Computed values

crystal	symmetry	theory	electrons per atom (filled shells, Zn 3d)	band centre from the Fermi level (filled shells, Zn 3d) [eV]	electrons per atom (filled shells, In 5s)	band centre from the Fermi level (filled shells, In 5s) [eV]	electrons per atom (filled shells, In 5p)	band centre from the Fermi level (filled shells, In 5p) [eV]
Ca4ZnIn	C2/c	r2SCAN	10	-7.17	1.7	-5.17	3.8	-1.13